- isolated system of one neutral germanium atom and one neutral iridium atom, lowest state found, referenced to the free atoms: scalar-relativistic LDA (remark: not checked against measurements) interaction potential at an internuclear distance of 0.35 Å 8470.6 eV, interaction potential at an internuclear distance of 0.4 Å 5776.5 eV, interaction potential at an internuclear distance of 0.45 Å 4070.1 eV, interaction potential at an internuclear distance of 0.5 Å 2918.2 eV, interaction potential at an internuclear distance of 0.6 Å 1522.9 eV, interaction potential at an internuclear distance of 0.7 Å 838.0 eV
- isolated system of one neutral antimony atom and one neutral cesium atom, lowest state found, referenced to the free atoms: scalar-relativistic MP2 (remark: not checked against measurements) interaction potential at an internuclear distance of 1.6 Å 36.63 eV, interaction potential at an internuclear distance of 1.8 Å 17.89 eV, interaction potential at an internuclear distance of 2 Å 8.567 eV, interaction potential at an internuclear distance of 2.2 Å 4.027 eV, interaction potential at an internuclear distance of 2.4 Å 1.867 eV, interaction potential at an internuclear distance of 2.6 Å 0.880 eV
- an isolated pair of neutral Te and Lu atoms, lowest electronic state found, relative to the separate atoms: scalar-relativistic MP2 (remark: not checked against measurements) interaction potential at an internuclear distance of 2 Å 1.040 eV, interaction potential at an internuclear distance of 2.2 Å -2.384 eV, interaction potential at an internuclear distance of 2.4 Å -3.731 eV
- isolated system of one neutral carbon atom and one neutral vanadium atom, lowest state found, referenced to the free atoms: scalar-relativistic ωB97M-V (remark: not checked against measurements) interaction potential at an internuclear distance of 0.1 Å 10057.3 eV, interaction potential at an internuclear distance of 0.125 Å 7049.6 eV, interaction potential at an internuclear distance of 0.15 Å 5183.9 eV, interaction potential at an internuclear distance of 0.2 Å 3030.1 eV, interaction potential at an internuclear distance of 0.25 Å 1888.2 eV, interaction potential at an internuclear distance of 0.3 Å 1241.5 eV
- isolated system of one neutral argon atom and one neutral chromium atom, lowest state found, referenced to the free atoms: scalar-relativistic MP2 (remark: not checked against measurements; less sure, as one determinant describes the pair poorly) interaction potential at an internuclear distance of 1.5 Å 11.69 eV
- isolated system of one neutral zinc atom and one neutral cesium atom, lowest state found, referenced to the free atoms: scalar-relativistic Hartree-Fock (remark: not checked against measurements) interaction potential at an internuclear distance of 0.7 Å 781.4 eV, interaction potential at an internuclear distance of 0.8 Å 474.5 eV, interaction potential at an internuclear distance of 0.9 Å 290.4 eV, interaction potential at an internuclear distance of 1 Å 182.4 eV, interaction potential at an internuclear distance of 1.1 Å 118.8 eV, interaction potential at an internuclear distance of 1.2 Å 80.02 eV
- isolated system of one neutral chromium atom and one neutral antimony atom, lowest state found, referenced to the free atoms: scalar-relativistic MP2 (remark: not checked against measurements) interaction potential at an internuclear distance of 1.6 Å 13.74 eV, interaction potential at an internuclear distance of 1.8 Å 5.180 eV, interaction potential at an internuclear distance of 2 Å 1.218 eV, interaction potential at an internuclear distance of 2.2 Å -0.483 eV, interaction potential at an internuclear distance of 2.4 Å -1.115 eV
- isolated system of one neutral krypton atom and one neutral indium atom, lowest state found, referenced to the free atoms: scalar-relativistic Hartree-Fock (remark: not checked against measurements) interaction potential at an internuclear distance of 2.2 Å 3.481 eV, interaction potential at an internuclear distance of 2.4 Å 1.969 eV, interaction potential at an internuclear distance of 2.6 Å 1.141 eV, interaction potential at an internuclear distance of 2.8 Å 0.670 eV, interaction potential at an internuclear distance of 3 Å 0.396 eV, interaction potential at an internuclear distance of 3.25 Å 0.205 eV
- an isolated pair of neutral Ne and Cd atoms, lowest electronic state found, relative to the separate atoms: scalar-relativistic MP2 (remark: not checked against measurements) interaction potential at an internuclear distance of 0.2 Å 8869.7 eV, interaction potential at an internuclear distance of 0.25 Å 5456.0 eV, interaction potential at an internuclear distance of 0.3 Å 3576.3 eV, interaction potential at an internuclear distance of 0.35 Å 2481.7 eV, interaction potential at an internuclear distance of 0.4 Å 1790.0 eV, interaction potential at an internuclear distance of 0.45 Å 1304.0 eV
- an isolated pair of neutral Fe and Re atoms, lowest electronic state found, relative to the separate atoms: scalar-relativistic r2SCAN (remark: not checked against measurements) interaction potential at an internuclear distance of 0.7 Å 696.4 eV, interaction potential at an internuclear distance of 0.8 Å 386.1 eV, interaction potential at an internuclear distance of 0.9 Å 220.5 eV
- isolated system of one neutral phosphorus atom and one neutral silver atom, lowest state found, referenced to the free atoms: scalar-relativistic PBE0 (remark: not checked against measurements) interaction potential at an internuclear distance of 0.25 Å 7615.6 eV, interaction potential at an internuclear distance of 0.3 Å 5051.4 eV, interaction potential at an internuclear distance of 0.35 Å 3514.5 eV, interaction potential at an internuclear distance of 0.4 Å 2466.2 eV, interaction potential at an internuclear distance of 0.45 Å 1765.9 eV, interaction potential at an internuclear distance of 0.5 Å 1297.6 eV
- isolated system of two neutral beryllium atoms, lowest state found, referenced to the free atoms: scalar-relativistic MP2 (remark: not checked against measurements) interaction potential at an internuclear distance of 0.05 Å 3515.5 eV, interaction potential at an internuclear distance of 0.07 Å 2280.3 eV, interaction potential at an internuclear distance of 0.1 Å 1402.8 eV, interaction potential at an internuclear distance of 0.125 Å 1019.7 eV, interaction potential at an internuclear distance of 0.15 Å 777.5 eV, interaction potential at an internuclear distance of 0.2 Å 491.7 eV
- isolated system of one neutral helium atom and one neutral magnesium atom, lowest state found, referenced to the free atoms: scalar-relativistic LDA (remark: not checked against measurements) interaction potential at an internuclear distance of 2 Å 0.562 eV, interaction potential at an internuclear distance of 2.2 Å 0.349 eV, interaction potential at an internuclear distance of 2.4 Å 0.209 eV, interaction potential at an internuclear distance of 2.6 Å 0.118 eV, interaction potential at an internuclear distance of 2.8 Å 0.062 eV, interaction potential at an internuclear distance of 3 Å 0.028 eV
- isolated system of one neutral helium atom and one neutral palladium atom, lowest state found, referenced to the free atoms: scalar-relativistic r2SCAN (remark: not checked against measurements) interaction potential at an internuclear distance of 0.07 Å 10769.6 eV, interaction potential at an internuclear distance of 0.1 Å 6256.2 eV, interaction potential at an internuclear distance of 0.125 Å 4314.3 eV, interaction potential at an internuclear distance of 0.15 Å 3126.1 eV, interaction potential at an internuclear distance of 0.2 Å 1837.0 eV, interaction potential at an internuclear distance of 0.25 Å 1193.3 eV
- isolated system of one neutral indium atom and one neutral lead atom, lowest state found, referenced to the free atoms: scalar-relativistic LDA (remark: not checked against measurements) interaction potential at an internuclear distance of 0.4 Å 8727.9 eV, interaction potential at an internuclear distance of 0.45 Å 6112.5 eV, interaction potential at an internuclear distance of 0.5 Å 4433.2 eV, interaction potential at an internuclear distance of 0.6 Å 2497.3 eV, interaction potential at an internuclear distance of 0.7 Å 1447.8 eV, interaction potential at an internuclear distance of 0.8 Å 865.5 eV
- isolated system of one neutral beryllium atom and one neutral calcium atom, lowest state found, referenced to the free atoms: scalar-relativistic CCSD(T) (remark: not checked against measurements) interaction potential at an internuclear distance of 0.3 Å 855.9 eV, interaction potential at an internuclear distance of 0.35 Å 595.9 eV, interaction potential at an internuclear distance of 0.4 Å 428.8 eV, interaction potential at an internuclear distance of 0.45 Å 318.9 eV, interaction potential at an internuclear distance of 0.5 Å 245.0 eV, interaction potential at an internuclear distance of 0.6 Å 155.4 eV
- isolated system of one neutral krypton atom and one neutral zirconium atom, lowest state found, referenced to the free atoms: scalar-relativistic r2SCAN (remark: not checked against measurements) interaction potential at an internuclear distance of 0.7 Å 708.2 eV, interaction potential at an internuclear distance of 0.8 Å 446.9 eV, interaction potential at an internuclear distance of 0.9 Å 293.5 eV
- isolated system of one neutral potassium atom and one neutral manganese atom, lowest state found, referenced to the free atoms: scalar-relativistic ωB97M-V (remark: not checked against measurements) interaction potential at an internuclear distance of 1.1 Å 48.61 eV, interaction potential at an internuclear distance of 1.2 Å 32.73 eV, interaction potential at an internuclear distance of 1.3 Å 22.26 eV, interaction potential at an internuclear distance of 1.4 Å 15.36 eV, interaction potential at an internuclear distance of 1.5 Å 10.89 eV, interaction potential at an internuclear distance of 1.6 Å 8.032 eV
- isolated system of one neutral tantalum atom and one neutral thallium atom, lowest state found, referenced to the free atoms: scalar-relativistic LDA (remark: not checked against measurements) interaction potential at an internuclear distance of 1 Å 328.5 eV, interaction potential at an internuclear distance of 1.1 Å 208.2 eV
- isolated system of one neutral zinc atom and one neutral lead atom, lowest state found, referenced to the free atoms: scalar-relativistic LDA (remark: not checked against measurements; lacks spin-orbit coupling, which matters here) interaction potential at an internuclear distance of 1.1 Å 128.8 eV, interaction potential at an internuclear distance of 1.2 Å 81.19 eV, interaction potential at an internuclear distance of 1.3 Å 51.45 eV, interaction potential at an internuclear distance of 1.4 Å 32.70 eV, interaction potential at an internuclear distance of 1.5 Å 20.71 eV, interaction potential at an internuclear distance of 1.6 Å 12.96 eV
- isolated system of one neutral helium atom and one neutral rhenium atom, lowest state found, referenced to the free atoms: scalar-relativistic r2SCAN (remark: not checked against measurements) interaction potential at an internuclear distance of 0.1 Å 9246.4 eV, interaction potential at an internuclear distance of 0.125 Å 6319.8 eV, interaction potential at an internuclear distance of 0.15 Å 4515.1 eV, interaction potential at an internuclear distance of 0.2 Å 2501.7 eV, interaction potential at an internuclear distance of 0.25 Å 1518.6 eV, interaction potential at an internuclear distance of 0.3 Å 992.5 eV
- isolated system of one neutral arsenic atom and one neutral bromine atom, lowest state found, referenced to the free atoms: scalar-relativistic PBE0 (remark: not checked against measurements) interaction potential at an internuclear distance of 1.2 Å 57.88 eV, interaction potential at an internuclear distance of 1.3 Å 37.36 eV, interaction potential at an internuclear distance of 1.4 Å 23.43 eV, interaction potential at an internuclear distance of 1.5 Å 14.03 eV, interaction potential at an internuclear distance of 1.6 Å 7.727 eV, interaction potential at an internuclear distance of 1.8 Å 0.850 eV
- isolated system of one neutral arsenic atom and one neutral yttrium atom, lowest state found, referenced to the free atoms: scalar-relativistic PBE0 (remark: not checked against measurements) interaction potential at an internuclear distance of 1.3 Å 46.28 eV, interaction potential at an internuclear distance of 1.4 Å 30.65 eV, interaction potential at an internuclear distance of 1.5 Å 19.93 eV, interaction potential at an internuclear distance of 1.6 Å 12.43 eV, interaction potential at an internuclear distance of 1.8 Å 3.785 eV, interaction potential at an internuclear distance of 2 Å -0.525 eV
- isolated system of one neutral technetium atom and one neutral lanthanum atom, lowest state found, referenced to the free atoms: scalar-relativistic r2SCAN (remark: not checked against measurements; r2SCAN's free Tc atom has a configuration that isn't the lowest in CCSD(T); r2SCAN's free La atom has a configuration that isn't the lowest in CCSD(T)) interaction potential at an internuclear distance of 1.8 Å -1.195 eV, interaction potential at an internuclear distance of 2 Å -3.918 eV
- isolated system of one neutral aluminum atom and one neutral germanium atom, lowest state found, referenced to the free atoms: scalar-relativistic LDA (remark: not checked against measurements) interaction potential at an internuclear distance of 1.8 Å -0.051 eV, interaction potential at an internuclear distance of 2 Å -1.821 eV, interaction potential at an internuclear distance of 2.2 Å -2.775 eV
- isolated system of one neutral cadmium atom and one neutral rhenium atom, lowest state found, referenced to the free atoms: scalar-relativistic ωB97M-V (remark: not checked against measurements; lacks spin-orbit coupling, which matters here) interaction potential at an internuclear distance of 1.8 Å 11.31 eV, interaction potential at an internuclear distance of 2 Å 5.475 eV, interaction potential at an internuclear distance of 2.2 Å 2.495 eV, interaction potential at an internuclear distance of 2.4 Å 1.093 eV, interaction potential at an internuclear distance of 2.6 Å 0.438 eV, interaction potential at an internuclear distance of 2.8 Å 0.131 eV
- isolated system of one neutral xenon atom and one neutral lutetium atom, lowest state found, referenced to the free atoms: scalar-relativistic r2SCAN (remark: not checked against measurements) interaction potential at an internuclear distance of 2.6 Å 1.199 eV, interaction potential at an internuclear distance of 2.8 Å 0.631 eV, interaction potential at an internuclear distance of 3 Å 0.335 eV, interaction potential at an internuclear distance of 3.25 Å 0.150 eV, interaction potential at an internuclear distance of 3.5 Å 0.061 eV, interaction potential at an internuclear distance of 3.75 Å 0.017 eV
- an isolated pair of neutral Ni and Se atoms, lowest electronic state found, relative to the separate atoms: scalar-relativistic MP2 (remark: not checked against measurements; less sure, as one determinant describes the pair poorly) interaction potential at an internuclear distance of 1.8 Å -1.779 eV, interaction potential at an internuclear distance of 2 Å -2.793 eV
- an isolated pair of neutral B and Ir atoms, lowest electronic state found, relative to the separate atoms: scalar-relativistic r2SCAN (remark: not checked against measurements) interaction potential at an internuclear distance of 0.5 Å 598.0 eV, interaction potential at an internuclear distance of 0.6 Å 333.8 eV
- isolated system of one neutral phosphorus atom and one neutral yttrium atom, lowest state found, referenced to the free atoms: scalar-relativistic ωB97M-V (remark: not checked against measurements) interaction potential at an internuclear distance of 0.5 Å 1155.8 eV, interaction potential at an internuclear distance of 0.6 Å 652.0 eV, interaction potential at an internuclear distance of 0.7 Å 402.6 eV, interaction potential at an internuclear distance of 0.8 Å 265.3 eV, interaction potential at an internuclear distance of 0.9 Å 176.9 eV, interaction potential at an internuclear distance of 1 Å 117.0 eV
- isolated system of one neutral boron atom and one neutral rubidium atom, lowest state found, referenced to the free atoms: scalar-relativistic MP2 (remark: not checked against measurements) interaction potential at an internuclear distance of 0.9 Å 70.21 eV, interaction potential at an internuclear distance of 1 Å 45.61 eV, interaction potential at an internuclear distance of 1.1 Å 29.80 eV, interaction potential at an internuclear distance of 1.2 Å 19.74 eV, interaction potential at an internuclear distance of 1.3 Å 13.35 eV, interaction potential at an internuclear distance of 1.4 Å 9.239 eV
- isolated system of one neutral boron atom and one neutral barium atom, lowest state found, referenced to the free atoms: scalar-relativistic CCSD(T) (remark: not checked against measurements) interaction potential at an internuclear distance of 1.6 Å 5.397 eV, interaction potential at an internuclear distance of 1.8 Å 2.086 eV, interaction potential at an internuclear distance of 2 Å 0.487 eV